Within GGA-PBEsol, Ag₂CuSbTe₄ (I4̄2m) is found to have a bulk elastic modulus of 51 GPa.

Within GGA-PBEsol, AgCuHgGeS₄ (I4̄) is found to have a bulk elastic modulus of 73 GPa.

LaAuMgSb₂ (P3m1) was studied in HSE06, where its bulk elastic modulus equals 53 GPa.

IrCuAl₄ (P4/mcc) was studied in GGA-PBEsol, where its bulk elastic modulus equals 115 GPa.

Within PET-OMat-S (machine-learned potential), In₅PN₂Sb₂ (C2/m) is found to have a bulk elastic modulus of 59 GPa.

Within GGA-PBEsol, PdAuZn10 (C2/m) is found to have a bulk elastic modulus of 115 GPa.

Within SevenNet-l3i5+D3(BJ) (machine-learned potential), SeAs2O6F2 (P-3) is found to have a bulk elastic modulus of 27 GPa.

Within GGA-PBEsol, ZrTiHfN3 (Imm2) is found to have a bulk elastic modulus of 275 GPa.

TcAgF6 (R-3) was studied in GGA-PBEsol, where its bulk elastic modulus equals 13 GPa.

Within PET-OMAD-S (machine-learned potential), GaIn₃N₃As (P3m1) is found to have a bulk elastic modulus of 100 GPa.

Ca2IrAgC (P4/mmm) was studied in PET-OMat-S (machine-learned potential), where its bulk elastic modulus equals 74 GPa.

SrCa₂Se₃ (P3̄m1) was studied in MACE-MPA-0+D3(BJ) (machine-learned potential), where its bulk elastic modulus equals 52 GPa.

Within PET-OMat-S (machine-learned potential), ordered Mg₀.₅Cd₀.₅Y (P4mm) is found to have a bulk elastic modulus of 40 GPa.

PdAl₂ (P6̄2m) was studied in GGA-PBEsol, where its bulk elastic modulus equals 131 GPa.

LuC₈ (P6/mmm) was studied in GGA-PBEsol, where its bulk elastic modulus equals 198 GPa.

Cu₂TeI₂Br₄ (P1̄) was studied in rVV10, where its bulk elastic modulus equals 19 GPa.